crystal  space group  system  method  remark  enthalpy relative to the rock-salt phase [meV/atom]
wurtzite InSb  P63mc  at 1 GPa  LDA (VWN)  doubtful: it includes the strain energy of another functional's geometry  -27.37